DFT results

With r²SCAN+rVV10 on r²SCAN geometries, we obtain for cleavage through a sheet of interstitial F in the (100) plane of Mo (Im-3m) (2.52 F per nm² or 1 per 4 primitive cells of the plane, neutral cell, cut between atomic planes 1.58 Å apart) (remark: not checked against measurements; r2SCAN probably overstates the clean faces' magnetism) a change in relaxed work of separation per F atom (bulk-to-surface segregation energy, negative if embrittling) of -5.97 eV, a relative change in relaxed work of separation with respect to the pure crystal of -32.2 % and an ideal work of separation to form two relaxed surfaces of 5.08 J/m2.